DFT-LDA gives V2MoC2 (Cmc21) (on the lattice of V2CrC2) a calculated E_gap of 0.0 eV.

v2-sregTM predicts that PbHgSTe (I-4m2) has a calculated E_gap of 0.0 eV.

revPBE0 gives Ca2GeS4 (P21/m, no. 11) (+2.4% axial strain in the [001] direction) a calculated E_gap of 4.1 eV.

PBEsol+DMFT predicts that Mn2Fe3Co2Pt (C2/m) (+2.4% uniaxial strain along [001]) has a calculated E_gap of 0.0 eV.

HSE gives Ti10TaNb (C2/m) (+3.6% biaxial strain in the (001) plane, other dimensions held) a calculated E_gap of 0.0 eV.

HSE12 gives Ca2OsBiO6 (R-3) (-3% biaxial strain in the (0001) plane) a calculated E_gap of 2.0 eV.

As measured, UIr2Si2 (CaBe2Ge2 type, P4/nmm) has a band gap of 0 eV (a metal, no gap). rVV10 predicts that UIr2Si2 (I4/mmm, no. 139) has a calculated E_gap of 0.0 eV.

LC-ωPBE predicts that C2HCl5 (Pnma, no. 62) (pressurized to 1.5 GPa) has a calculated E_gap of 12.2 eV.